HSE06 predicts that Ca$_{2}$CdO$_{3}$ [P$\bar{3}$m1] has an electron effective mass of 0.39 electron masses.

LDA predicts that BeTe [F-43m] (+1.6% biaxial strain in the (111) plane, other dimensions held) has an electron effective mass of 0.36 electron masses.

HSE06+D3 predicts that krypton [P6$_{3}$/mmc] (at 2 GPa) has an electron effective mass of 0.41 electron masses. Experimentally, Kr (solid, Fm-3m) at ambient pressure has an electron mass of 0.5 m_e (from Wannier series of methyl iodide impurity, impurity absorption spectra).

PBEsol gives Na2LiAg3C6 [R32] an electron effective mass of 0.40 electron masses.

HSE06 gives cadmium diphosphide [Pna2$_{1}$] (at 1 GPa) an electron effective mass of 0.48 electron masses.

PBEsol gives C$_{4}$H$_{7}$BrINSe$_{2}$ [Cc] an electron effective mass of 5.15 electron masses.

GAM gives C$_{22}$H$_{24}$S$_{2}$ [P$\bar{1}$] (at 1.5 GPa) (remark: doubtful) an electron effective mass of 4.92 electron masses.

r2SCAN+D3(BJ) gives O$_{6}$P$_{4}$S [P2$_{1}$/c] (at 2 GPa) an electron effective mass of 1.21 electron masses.

LDA gives C$_{6}$H$_{6}$BrN [P2$_{1}$/m] (remark: doubtful) an electron effective mass of 4.14 electron masses.

LDA gives Ruddlesden-Popper Ba$_{2}$O$_{4}$Zr [I4/mmm] (+4.5% shear strain between [001] and [100]) (remark: doubtful) an electron effective mass of 0.49 electron masses.

TASK predicts that wurtzite-stannite Cu2ZnGeS4 [Pmn21] (+1.6% uniaxial strain along [010]) has an electron effective mass of 0.29 electron masses.

LDA gives In2CdS4 [Fd-3m] an electron effective mass of 0.10 electron masses. Experiment gives In2CdS4 (Fd-3m) an electron mass of 0.18 m_e.

PBEsol gives Cl$_{6}$K$_{2}$Pu [C2/m] (remark: doubtful) an electron effective mass of 3.85 electron masses.

TASK gives AgCNO [Cm] an electron effective mass of 1.02 electron masses.

r2SCAN predicts that CoGaLuO$_{4}$ [Cm] (at 6 GPa) has an electron effective mass of 0.41 electron masses.

PBEsol predicts that Mg$_{4}$O$_{8}$SiSn [P3m1] (+2% uniaxial strain along [1-100], other dimensions held) has an electron effective mass of 0.41 electron masses.

vdW-DF-cx gives antimony(V) chloride [P2$_{1}$/c] (at 4 GPa) an electron effective mass of 2.06 electron masses.

rMGGAC gives B$_{6}$CNa [Amm2] (+3% biaxial strain in the (001) plane) an electron effective mass of 0.36 electron masses.

HSE06 gives beta-tin(II) sulfide (+2% biaxial strain in the (010) plane, other dimensions held) an electron effective mass of 0.24 electron masses. As measured, unstrained SnS (orthorhombic, Pnma) has an electron mass of 0.45 m_e (density-of-states).

HLE16 predicts that BiLuO$_{6}$Sr$_{2}$ [C2/m] has an electron effective mass of 0.60 electron masses.

PBEsol gives PbZn5Se6 [P3m1] (on the lattice of PbZn5S6) (remark: doubtful: the gap is so narrow that the bands may be inverted) an electron effective mass of 0.60 electron masses.

r2SCAN predicts that F$_{6}$HfLiNa [P312] (remark: doubtful) has an electron effective mass of 4.81 electron masses.

r2SCAN predicts that CuLu$_{5}$S$_{2}$Se$_{6}$ [R3m] has an electron effective mass of 0.46 electron masses.

r2SCAN predicts that CoP$_{4}$Rh$_{3}$Sb$_{4}$ [P1] (remark: doubtful) has an electron effective mass of 0.89 electron masses.